Calculated properties

K<sub>2</sub>LiGaAs<sub>2</sub> [Cmce]
functional: hybrid DFT (HSE06)
calculated widest gap near the Fermi level: 1.558 eV
calculated gap between filled and empty levels: 1.558 eV

austenite (Fe)
functional: AM05
density of states within about 0.4 eV of the Fermi level: 1.274 states/eV per atom
spin polarisation near the Fermi level: -52.04 %
largest spin moment on one atom: 2.624 μB
measured: ordered moment = 0.7 μB (γ (fcc), for Fe, approximate, metastable γ-Fe at low temperature)

SnSi6Ge7 [Cm], neutral Ge vacancy (site 4 of 7), 42-atom cell
functional: hybrid DFT (HSE06)
calculated gap between filled and empty levels: 0.000 eV

TaVMo<sub>2</sub>O<sub>11</sub> [R3m], two-dimensional crystal, 2-layer-thick film
functional: TASK
remark: doubtful
electron affinity: 7.78 eV

Nb<sub>2</sub>V<sub>2</sub>C<sub>3</sub> [C2/m], (001) slab, 14.9 Å slab
functional: DFT (r2SCAN)
mean distance to the nearest neighbour: 2.035 Å
distance between the film's outermost nuclei: 13.25 Å
shortest distance between two atoms: 1.902 Å

PtAlIn3Ga [I212121]
functional: DFT (r2SCAN)
density: 8.112 g/cm³
mean distance to the nearest neighbour: 2.686 Å
lattice constant a: 6.331 Å
lattice constant b: 6.356 Å
lattice constant c: 12.95 Å
mean distance from Al to its 10 nearest neighbours: 3.010 Å

KYO<sub>2</sub> [P6<sub>3</sub>/mmc], (11-20) slab, 8.6 Å slab
functional: DFT (PBEsol)
ionization energy: 3.09 eV

Ti<sub>2</sub>MnRh<sub>2</sub>CuGa<sub>2</sub> [P-4m2]
functional: DFT (r2SCAN)
lattice constant a: 4.211 Å
lattice constant c: 6.067 Å

blue gold (AuIn<sub>2</sub>), substitutional Y on the In site (Y<sub>In</sub>), 1/16 substitution
functional: DFT-LDA
remark: doubtful: it includes the strain energy of another functional's geometry
substitution energy: -1.00 eV

Ga<sub>3</sub>B<sub>5</sub>N<sub>4</sub>As<sub>4</sub> [Cm], neutral missing N atom (V<sub>N</sub>) (site 1 of 4), 32-atom host supercell
functional: DFT (r2SCAN)
density of states within about 0.4 eV of the Fermi level: 0.092 states/eV per atom

CsK2Cl3 [Immm], (010) surface, 6.6 Å film
functional: PET-MAD-S 1.6 (machine-learned potential)
surface energy: 0.11 J/m2

Co<sub>2</sub>InAg<sub>3</sub>Cu<sub>4</sub> [Amm2]
functional: DFT (r2SCAN)
energy of formation: 0.12 eV/atom